Computed values

[PBE] PbSi₅C₅Sn [P3m1] (remark: doubtful: it includes the strain energy of another functional's geometry): formation energy = -0.1 eV atom⁻¹
[PBEsol] zincblende gallium mononitride: low-frequency dielectric constant = 11 [experiment: static permittivity = 9.4 (zincblende, 300 K)]